1. Y6AsSe5 [#12]: vdW-DF3-opt2 DOS within ~0.4 eV of EF 0.464 states/eV per atom
2. CaRuRhC2 (calcium ruthenium rhodium carbide) [#119]: TPSS DOS within ~0.4 eV of EF 0.355 states/eV per atom
3. Mg3IrCu2 [P-3m1], neutral Ir vacancy, 48-atom cell: PBEsol DOS within ~0.4 eV of EF 0.328 states/eV per atom
4. MgIrZn2O6 (magnesium iridium zinc oxide) [#146]: r²SCAN+SOC DOS within ~0.4 eV of EF 0.443 states/eV per atom
5. Y-Nb-Ru compound Y3NbRu4 [#123], nickel atom occupying a ruthenium lattice site (8-fold site), 1 in 16: HISS DOS within ~0.4 eV of EF 0.297 states/eV per atom
6. Ba-Al compound Ba2Al [#139], neutral aluminum vacancy defect, 27-atom cell: r2SCAN DOS within ~0.4 eV of EF 0.916 states/eV per atom
7. Zr-Fe-Ni compound ZrFeNi4 [#216]: LDA DOS within ~0.4 eV of EF 1.182 states/eV per atom, spin polarization P close to the Fermi level -57.83 %, highest spin magnetic moment among all atomic sites 2.808 μ_B
8. CaRuFeSi2 (calcium ruthenium iron silicide) [#119]: r2SCAN DOS within ~0.4 eV of EF 0.678 states/eV per atom
9. Zr5TaAsN5 [P1], middle pair: PBEsol DOS within ~0.4 eV of EF 0.337 states/eV per atom
10. Ba3Ge2Si2 [#71], neutral germanium self-interstitial, 35-atom cell: PBEsol DOS within ~0.4 eV of EF 0.458 states/eV per atom
11. Ni-Al compound Ni3Al2 [#43]: LDA DOS within ~0.4 eV of EF 0.610 states/eV per atom
12. Sc-Rh-Pd compound Sc2RhPd [#123]: LDA DOS within ~0.4 eV of EF 0.632 states/eV per atom